Compound  Space group  System  Method  Result
one Au atom on free-standing graphene with a divacancy whose 4 rim atoms are replaced by N and O in turn  -  where it lands  r2SCAN+rVV10  QTAIM charge of Au -0.10 e; Hirshfeld spin moment of Au 0.21 Bohr magnetons; N↑ − N↓ 1 Bohr magnetons; shortest Au-C distance 2.12 angstrom
CoSi2  Fm-3m  Au on Co's site  r²SCAN  q_Bader(Au) -1.84 e; magnetic moment on the Au atom 0.0 Bohr magnetons; V_rel 11.8 Å^3; minimum Au-Si distance 2.50 angstrom